Calculations on triclinic CrTi2V3P6O24 (space group P1, No. 1) with r2SCAN+U yield a cell volume per atom of 11.9 Å3/atom.